We ran HSE06 on r²SCAN geometries on an O atom (bonded to 1 In, 2 Ga and 1 Zn; 3.68 Å from the defect) at interstitial H (charge +1; as a hydroxyl; nearest metals In at 2.6 Å, Zn at 2.6 Å, In at 2.6 Å, Ga at 2.7 Å and Zn at 2.9 Å) in a-InGaZnO₄ cooled at a rate of 3 × 10¹² K/s (remark: such values missed their lab check; a learned potential made the glass; includes a lasting rearrangement of the glass; the sign means little, as η is near 1) and found that its oxygen-17 quadrupolar coupling C_Q is -2.98 MHz.